Computed values

Compound & Space group & Functional & Result \\
\hline
BiKP₂S₆ & P2₁ & r2SCAN & C11 34.7 GPa; C12 9.1 GPa; C13 12.4 GPa; C22 18.5 GPa; C23 12.7 GPa; C33 27.2 GPa \\
BaPd2In & Pmmn & r2SCAN & distance between the nearest palladium and indium atoms 2.72 Å; distance between the nearest barium and palladium atoms 3.23 Å \\